Computed values

monoclinic HfO2, Br substitutional on O (Br_O), O site surrounded by 3 Hf atoms averaging 2.08 Å away, m_tot(q = 0) = 1 μB, m_tot(q = -1) = 0 μB by HISS -> mass-weighted displacement ΔQ between the charge states (0/-1) 2.01 amu^½ Å, largest displacement of an atom between the charge states (0/-1) 0.13 Å
diamond cubic Si (space group Fd-3m), Ca interstitial (Ca_i), μ_tot(q = +1) = 1 μB, μ_tot(q = 0) = 2 μB by HISS (remark: the spin is unsure; depends on the cell's size) -> mass-weighted displacement ΔQ between the charge states (+1/0) 0.42 amu^½ Å, largest displacement of an atom between the charge states (+1/0) 0.03 Å
4H-SiC (space group P63mc), vacancy of C next to a vacancy of C, on the hexagonal site of C and the quasi-cubic site of C, net spin 1 μB at charge +3 and 0 μB at charge +2 by DFT (r2SCAN) (remark: the pair isn't bound at some charges) -> mass-weighted displacement ΔQ between the charge states (+3/+2) 4.14 amu^½ Å, largest displacement of an atom between the charge states (+3/+2) 0.65 Å
alpha-quartz SiO2 (space group P3221), Cr substitutional on Si (Cr_Si), μ_tot(q = +1) = 1 μB, μ_tot(q = 0) = 2 μB by hybrid DFT (HSE06) -> mass-weighted displacement ΔQ between the charge states (+1/0) 1.46 amu^½ Å, largest displacement of an atom between the charge states (+1/0) 0.09 Å
α-Al2O3 (space group R-3c), Au interstitial (Au_i), μ_tot(q = 0) = 1 μB, μ_tot(q = -1) = 0 μB by hybrid DFT (HSE06) (remark: one charge is never the lowest (negative U)) -> mass-weighted displacement ΔQ between the charge states (0/-1) 5.38 amu^½ Å, largest displacement of an atom between the charge states (0/-1) 0.60 Å